DFT results

Task: estimate the vdW-DF3-opt1 result for CaTi2Se5 in C2.
Answer: density of states N(E) averaged over approximately E_F ± 0.4 eV 0.240 states/eV per atom

Q: What does PBEsol give for hexagonal Al3 Hf2 Mn1 Ti1 in P6mm?
A: The density of states N(E) averaged over approximately E_F ± 0.4 eV is 0.764 states/eV per atom, the degree of spin polarisation around E_F is 17.01 % and the largest atomic spin magnetic moment is 1.583 Bohr magnetons.